1. ScInAl₂O₆ (#164): SevenNet-0 (machine-learned potential) (remark: without LO-TO splitting) ω_max(Γ) 763 cm-1
2. LaIn₂N₃ (#164): PET-OMat-S (machine-learned potential) (remark: without LO-TO splitting) ω_max(Γ) 497 cm-1
3. BaPbSn₂O₆ (#8): PBEsol (remark: doubtful: it relaxed to a cell whose proportions differ from the given one's by over 8%; without LO-TO splitting) ω_max(Γ) 690 cm-1
4. TiPd₃Al₂ (#164): EAM (force field) (remark: without LO-TO splitting) ω_max(Γ) 236 cm-1
5. GeHf₅N₈ (#82): PET-OMat-S (machine-learned potential) (remark: without LO-TO splitting) ω_max(Γ) 793 cm-1
6. GeBiSbTe₄, atomically thin sheet, biaxially strained in plane by -1%: PET-OMAD-S (machine-learned potential) (remark: without LO-TO splitting) ω_max(Γ) 180 cm-1
7. HfSi₃C₂Ge₂ (#160): PET-OMat-S (machine-learned potential) (remark: without LO-TO splitting) ω_max(Γ) 779 cm-1
8. SnSi₅C₆ (#156): PET-OMat-S (machine-learned potential) (remark: without LO-TO splitting) ω_max(Γ) 906 cm-1